r2SCAN+rVV10 gives wurtzite Al0.75Sc0.25N with 4.17% Hf on the cation sublattice and 4.17% C on the anion sublattice (stress-free, one Al34Sc12Hf2C2N46 SQS, homogeneous ferroelectric reversal along the path through the layered-hexagonal nonpolar reference) a volume per cation site at the transition state of 21.81 Å³, a transition-state c/a ratio of 1.285 and a calculated energy gap (at the transition state) of 1.78 eV.